Sn4As3Se (Cmmm, No. 65); r²SCAN+rVV10; density of states at the Fermi level: 0.36 per eV per atom
Ca2Pd5Zn2In (P4/mbm); r²SCAN; unscreened Drude plasma frequency ħω_p: 4.15 eV; minimum unscreened plasma energy over polarizations: 3.41 eV; lowest plasmon excitation energy: 9.46 eV; plasmonic figure of merit −ε′/ε″ at 633 nm: 0.67; solar-weighted absorptance of an optically thick sample: 37 %; daylight transmittance of a 10 nm film: 37 %